First-principles data

the (0 0 1) monoclinic KAl2NbO6 surface in C2/c (slab thickness = 11.3 Å) was studied in HISS+SOC, where its theoretical band gap equals 4.61 eV.

Within hybrid DFT (HSE06), tetragonal Cu2CoBr4 in I-42m is found to have a theoretical band gap of 2.78 eV.

A nanosheet of monoclinic InGa3Se3S in Pm (layer count 1) was studied in HSE06+D3, where its theoretical band gap equals 2.74 eV.

When bulk MnNi3 (ordered fcc, Pm-3m) is measured, the band gap is 0 eV (metallic, no gap). Within HISS, the (0001) hexagonal MnNi3 surface in P6_3/mmc (slab thickness = 8.1 Å) is found to have a theoretical band gap of 0.00 eV.

Within hybrid DFT (HSE06), trigonal Ca3Mg6SbP2As3 in P31m is found to have a theoretical band gap of 1.86 eV.

rhombohedral Ba2RhNi in R3m was studied in HISS, where its theoretical band gap equals 0.00 eV.

Within HSE12s, monoclinic Ca4MoW2SeO16 in P2 is found to have a theoretical band gap of 5.31 eV.

Within hybrid DFT (HSE06), the (1 0 0) tetragonal TlHBr2 surface in I4/mcm (slab thickness = 14.7 Å) is found to have a theoretical band gap of 3.66 eV.

D03 Fe3Ni was studied in PBEsol+DMFT, where its theoretical band gap equals 0.00 eV.

The (010) surface of Ga3Al2P4Sb in Cm (7.9 Å film) was studied in DFT (r2SCAN) (remark: doubtful: the cell isn't fully relaxed), where its theoretical band gap equals 1.41 eV.

the (10-10) hexagonal Nb2Co3Sn surface in P6_3/mmc (slab thickness = 12.9 Å) was studied in hybrid DFT (HSE06), where its theoretical band gap equals 0.00 eV.

Within r²SCAN+rVV10, a sheet of WMoSeTe3 in Pmn21 (2 layers) is found to have a theoretical band gap of 0.95 eV.

Within B1WC, PbGe3Se3Te in Cm (remark: doubtful: the cells may differ in a second way, such as a distortion that only some of them made, so their differences needn't come from the stated change) is found to have a theoretical band gap of 0.82 eV.

Within hybrid DFT (HSE06), the (0 0 1) orthorhombic Ti2Ni3 surface in Cmcm (slab thickness = 6.4 Å) is found to have a theoretical band gap of 0.00 eV.

A (100) surface slab of CaAu2In2 (thickness t ≈ 9 Å (ordered-cell indices), Ge substitution at the outermost In sites) was studied in hybrid DFT (HSE06), where its theoretical band gap equals 0.00 eV.

Within DFT (r2SCAN), the (110) surface of B2 ZrCo in Pm-3m (11.1 Å film) (remark: not the ground state) is found to have a theoretical band gap of 0.00 eV.

Within BEEF-vdW, the (1 1 0) tetragonal AgSn4Se5 surface in I4/m (slab thickness = 19.6 Å) is found to have a theoretical band gap of 0.00 eV.

Within HISS, the (0001) surface of MgGa2 in P63/mmc (13.6 Å film) is found to have a theoretical band gap of 0.00 eV.

the (1 1 0) cubic MnCoPtGa surface in F-43m (slab thickness = 8.4 Å) was studied in HSEsol, where its theoretical band gap equals 0.00 eV.

the (1 0 0) tetragonal BaGa2Ge2 surface in I4/mmm (slab thickness = 8.9 Å) was studied in HSE12s, where its theoretical band gap equals 0.00 eV.

Within hybrid DFT (HSE06), Na4OI2 in I4/mmm is found to have a theoretical band gap of 3.64 eV.

cubic VAu3 in Pm-3m was studied in hybrid DFT (HSE06), where its theoretical band gap equals 0.00 eV.

The (111) surface of Nb2Ru6B in Fm-3m (9.1 Å film) was studied in hybrid DFT (HSE06), where its theoretical band gap equals 0.00 eV.

Within hybrid DFT (HSE06), the (1 1 0) tetragonal ScTi4Ir5 surface in P4/mmm (slab thickness = 6.2 Å) is found to have a theoretical band gap of 0.00 eV.